First-principles data

- rhombohedral NbZrC2 [R-3m], (11-20) facet, slab thickness = 6.5 Å: PBE work function Φ 3.5 eV
- orthorhombic AlCuNi [Imm2], (010) facet, slab thickness = 9.8 Å: PBE work function Φ 4.4 eV
- orthorhombic AlCuCoTi [Pmm2], (110) facet, slab thickness = 4.4 Å: PBEsol work function Φ 4.6 eV
- PtSn2S4Se2, antimony substituting for selenium (Sb_Se) in a sheet, 1 in every 6 substituted: PBE (remark: doubtful) work function Φ 5.8 eV
- NbWTeS3, sheet: LDA (remark: doubtful) work function Φ 5.9 eV
- TaW [Cmmm], (100) surface, 4.8 Å film: PBE work function Φ 3.7 eV
- tetragonal HfCo2Si2 [I4/mmm], (100) facet, slab thickness = 3.7 Å: PBEsol work function Φ 4.8 eV
- hexagonal close-packed lithium metal, (0001) facet, slab thickness = 10.0 Å: r2SCAN work function Φ 3.4 eV; vs measured: Li (bcc, Im-3m): work function = 2.9 eV (polycrystal, field emission)
- Ni3Cu, (111) thin film, roughly 8 Å in thickness, outermost Cu sites occupied by Co: PBEsol work function Φ 5.2 eV
- CoFe [Cmmm], (010) surface, 10.0 Å film: PBE work function Φ 4.1 eV
- CaF2-type cobalt disilicide, (111) facet, slab thickness = 18.6 Å: PBE work function Φ 5.1 eV; vs measured: CoSi2 (Fm-3m): work function = 4.4 eV (approximate mid-value of reported values)
- β1-ZnNi, (110) facet, slab thickness = 7.7 Å: PBE work function Φ 4.5 eV